{"compound": "yttrium scandium aluminum nitride (YSc2AlN4)", "space_group": "R-3m", "system": "(10-10)-plane biaxial strain: -0.8%", "method": "r2SCAN+D3(BJ)-ATM", "theoretical E_g (direct) [eV]": 1.621}
{"compound": "strontium aluminum oxide (SrAlO3)", "space_group": "Pm-3m", "system": "sheared by +4.5% between the [110] and [001] axes", "method": "HSE", "theoretical band gap [eV]": 0.00}
{"compound": "GeO8Si2Sn", "space_group": "Cmmm", "method": "sX-LDA", "theoretical band gap [eV]": 4.47}
{"compound": "Sn2SiC3", "space_group": "Imm2", "method": "PET-OMAD-S (machine-learned potential)", "average κ_L at 300 K [W/m-K]": 85.59, "direction-averaged lattice contribution to the thermal conductivity at 300 K with every element isotopically pure [W/m-K]": 128.6}
{"compound": "Zn3Ru", "space_group": "P63/mmc", "method": "GGA-PBEsol", "min. optical phonon freq. at Γ (imag. as negative) [1/cm]": 79.39, "phonon-limited in-plane resistivity ρ_ab at 300 K [μΩ-cm]": 30.30, "c-axis electron-phonon resistivity at 300 K [μΩ-cm]": 12.63, "e-ph coupling constant": 0.409, "electron mean free path λ (300 K) [nm]": 7.407}
{"compound": "Pt3Se4Te2", "space_group": "P3m1", "method": "rVV10", "C33 [GPa]": 49.47, "C44 [GPa]": 25.86, "Poisson's ratio ν_H in the Hill approximation": 0.275}
{"compound": "HInSe", "space_group": "P-1", "method": "r2SCAN+D3(BJ)", "ΔE_f [eV atom⁻¹]": -0.43}
{"compound": "zirconium rhodium gallium germanide (Zr3RhGa3Ge2)", "space_group": "P-62m", "method": "PET-MAD-S 1.6 (machine-learned potential)", "G_Hill [GPa]": 44.95, "modulus of elasticity (Hill average) [GPa]": 121.1, "C11 [GPa]": 171.5, "C12 [GPa]": 99.59, "C13 [GPa]": 111.1, "C33 [GPa]": 206.9}
{"compound": "zirconium titanium oxide (Zr3TiO8)", "space_group": "P-43m", "method": "TASK", "theoretical band gap [eV]": 4.33}
{"compound": "Zr-Ti-Zn compound ZrTiZn10", "space_group": "C2/m", "method": "PET-OMAD-S (machine-learned potential)", "V/N [Å³ per atom]": 14.8}
{"compound": "K2CdGeS4", "space_group": "I-4", "method": "r²SCAN", "cell length a [angstrom]": 7.200, "c [angstrom]": 8.348, "calculated density [g cm⁻³]": 3.004, "mean nearest-neighbour distance [angstrom]": 2.516}
{"compound": "IrNi2GaB", "space_group": "P4/mmm", "method": "HSE", "ΔE_f [eV atom⁻¹]": -0.26}
{"compound": "sodium tin cadmium telluride (Na2SnCd2Te4)", "space_group": "C2/m", "method": "HSE", "theoretical band gap [eV]": 1.22}
{"compound": "tungsten chromium silicide (W2Cr3Si)", "space_group": "Amm2", "method": "MS1", "theoretical band gap [eV]": 0.00}
{"compound": "lutetium niobate", "space_group": "P2/c", "method": "r2SCAN+D3(BJ)-ATM", "remark": "without LO-TO splitting", "maximum zone-center phonon frequency (no LO-TO splitting) [1/cm]": 809}
{"compound": "MgCd4SeTe4", "space_group": "Imm2", "method": "r²SCAN", "ΔE_f [eV atom⁻¹]": -0.72}
{"compound": "HfAuCuIn", "space_group": "F-43m", "method": "GGA-PBEsol", "remark": "without LO-TO splitting", "maximum zone-center phonon frequency (no LO-TO splitting) [1/cm]": 142}
{"compound": "Fe-Co-Pt compound Fe2Co3Pt", "space_group": "P4mm", "method": "PBEsol+DMFT", "long-time d-shell moment in the paramagnet (maximum over sites) [Bohr magnetons]": 2.403, "largest instantaneous d-shell moment m_inst [Bohr magnetons]": 2.700}
{"compound": "cadmium scandium indium oxide (Cd2Sc3InO8)", "space_group": "R-3m", "method": "GGA-PBEsol", "ε_s": 15.0}
{"compound": "GeSi7", "space_group": "P-4m2", "system": "(001)-plane biaxial strain: +3%", "method": "PBEsol0", "theoretical E_g (direct) [eV]": 1.436}
{"compound": "Fe-Ni-Pd compound Fe2Ni3Pd", "space_group": "P4/mmm", "method": "GGA-PBEsol", "calculated density [g cm⁻³]": 9.531, "mean nearest-neighbour distance [angstrom]": 2.480, "cell length a [angstrom]": 2.545, "c [angstrom]": 10.60, "mean bond length between the Pd site and its 12 nearest neighbours [angstrom]": 2.599}
{"compound": "F2O6Sb2Zr", "space_group": "P-3m1", "method": "GGA-PBEsol", "theoretical band gap [eV]": 2.35}
{"compound": "TiRh2", "space_group": "Cmmm", "system": "+1% biaxial strain in the (001) plane, other dimensions held", "method": "GGA-PBEsol", "near-Fermi-level density of states (DOS, window half-width ≈ 0.2 eV) [states/eV per atom]": 0.706, "strain energy E_s [meV/atom]": 4.580, "average of the two in-plane principal stresses (tension taken as positive) [GPa]": 5.030}
{"compound": "TiTaN", "space_group": "P4/nmm", "method": "r2SCAN+rVV10+SOC", "V/N [Å³ per atom]": 12.6}